* clean m-HfO2(001), C atom (bonded to O and Mo, and to O of the surface) of intact adsorbed Mo(CO)6, at a coverage of 0.95/nm²: r²SCAN ΔSCF on r²SCAN+rVV10 geometries (remark: not checked against measurements; the surface is metastable, as it has a lower form; a bond of the surface opens) C 1s XPS chemical shift vs. C bonded to O and Mo in gaseous molybdenum hexacarbonyl -0.81 eV, initial-state part of the C 1s shift (relative to C bonded to O and Mo in gaseous hexacarbonylmolybdenum) 0.74 eV, final-state (screening) part of the C 1s shift (relative to C bonded to O and Mo in gaseous hexacarbonylmolybdenum) -1.55 eV
* MoOCl4 + HCOOH → Mo(HCOO)(OH)Cl4 (addition, gas phase): transition-state theory with Eckart tunneling on r²SCAN-D4//ωB97X-D3(BJ) (remark: not checked against measurements; may be far slower at low pressure) log10 of the high-pressure-limit rate constant (cm³ molecule⁻¹ s⁻¹) at 100 °C -25.0, log10 of the high-pressure-limit rate constant (cm³ molecule⁻¹ s⁻¹) at 200 °C -22.8, log10 of the high-pressure-limit rate constant (cm³ molecule⁻¹ s⁻¹) at 300 °C -21.3, log10 of the high-pressure-limit rate constant (cm³ molecule⁻¹ s⁻¹) at 400 °C -20.2
* amorphous InZnO_x (In/Zn = 5/1), O atom (bonded to 4 In; 2.85 Å from the defect) at an O vacancy (charge +2; the missing O was bonded to 3 In; nearest metals In at 1.9 Å, In at 2.1 Å, In at 3.0 Å, In at 3.6 Å and In at 3.7 Å): HSE06 on r²SCAN geometries (remark: such values missed their lab check; a learned potential made the glass; includes a lasting rearrangement of the glass) ¹⁷O C_Q 3.18 MHz
* (101) face of α-cristobalite (SiO2) bearing 4.9 single silanols (≡Si–OH) per square nanometre, reaction O-H* + BCl3 + MeNH2 → O-BCl2* + MeNH2·HCl (first ligand exchange), lateral cell size 1.63 nm²: HSE06-D3(BJ)//r²SCAN+rVV10 (remark: r2SCAN+rVV10 missed its lab check on barriers; a barrierless path may exist; a higher saddle may lie on the way; the saddle covers only a later part of the step; the saddle covers only part of the step) reverse activation energy relative to the adsorbed products 0.13 eV
* dissociation of adsorbed SiCl2 to adsorbed SiCl and Cl on Sc/Si-terminated ScSi(010) (unit cell with c < a < b): harmonic transition-state theory on rev-vdW-DF2 (remark: this method missed its lab check on barriers; the saddle is mainly another motion than the bond's breaking) log10 of the rate constant of the forward reaction in s⁻¹ at 200 °C 12.3, log10 of the rate constant of the forward reaction in s⁻¹ at 300 °C 12.3, log10 of the rate constant of the forward reaction in s⁻¹ at 400 °C 12.3
* cubic Ta (Im-3m, no. 229), S at a vacancy trap site, S coordinated by 5 Ta, vacancy formation energy included, S referenced to gas-phase S2: RPBE on rescaled r²SCAN geometries (remark: not checked against measurements) E_sol (no ZPE) -0.14 eV, ZPE-corrected solution energy (ZPE from r2SCAN) -0.12 eV
* inward migration of H at the mixed Si/Ti-terminated (131) surface of C54-TiSi2, axes a < b < c, 1.4 H atoms/nm², from its most stable site up to 2.15 Å deep to that 2.15 to 4.3 Å deep, no tunneling: RPBE + harmonic transition-state theory on rescaled rev-vdW-DF2 geometries and vibrations (remark: not checked against measurements) log₁₀ rate constant (s⁻¹) at 200 °C 9.8, log₁₀ rate constant (s⁻¹) at 300 °C 10.4, log₁₀ rate constant (s⁻¹) at 400 °C 10.9
* bixbyite In2O3 (Ia-3, no. 206), pair made of zirconium on the indium site and zinc on the indium site, charge 0, on the In site with 6 O at 2.18 Å and the In site with 6 O at 2.13 to 2.23 Å, atom: Zn with 6 O at 2.10 to 2.33 Å, part of the defect: r2SCAN QTAIM atomic charge of Zn in the ground state 1.37 e